{"compound": "splitting of surface-bound MoO2(NH) into surface-bound MoO2N and one hydrogen adatom on the (001) face of beta-Mo2N terminated by molybdenum and nitrogen", "method": "r2SCAN+rVV10//rev-vdW-DF2", "remark": "the same calculation in rev-vdW-DF2 missed its lab check", "activation energy from the adsorbed reactant [eV]": 1.31}